{"formula": "Ti2AlInN", "sg": "No. 10", "case": "1/1 SL", "xc": "DFT (r2SCAN)", "mean distance from In to its 10 nearest neighbours [Å]": 2.969, "mean distance from Al to its 10 nearest neighbours [Å]": 2.965}